Calculated properties

crystal & system & functional & remark & result \\
\hline
substitutional P on an In site near the Al$_2$O$_3$/InP(001) interface with In-terminated InP & InP side of interface 1 (upper cation-terminated (001) face, against Al$_2$O$_3$), 0.4 Å deep, coordinated by 3 O + 2 P & r2SCAN meta-GGA & one site in one model; a charge may be bound only by the small cell; the same calculation in HSE06 missed its lab check & effective correlation energy U_eff at charge state 0 1.21 eV; effective correlation energy U_eff at charge state -1 -0.32 eV \\
amorphous In-Ga-Zn oxide (In:Ga:Zn = 10:1:1) & O atom (bonded to 3 In; 2.88 Å from the defect) at interstitial H (charge -1; as H on metal; nearest metals In at 1.9 Å, In at 2.1 Å, Ga at 2.3 Å, Ga at 2.6 Å and In at 2.8 Å) & LAK on r2SCAN geometries & such values missed their lab check; a learned potential made the glass; usually not the lowest form at this charge & ¹⁷O NMR quadrupolar coupling parameter C_Q 4.49 MHz \\